DFT results

1. (11$\bar{2}$0)-oriented C3 Mo1 N1 Ti3 surface in #160, 7.6 Å thick film: HSE (remark: doubtful: it includes the strain energy of another functional's geometry) surface energy σ 3.31 J m⁻²
2. Au$_3$Cu$_2$In intermetallic in #65, (010) slab, 12.9 Å thick film: HSE (remark: doubtful: it includes the strain energy of another functional's geometry) surface energy σ 0.77 J m⁻²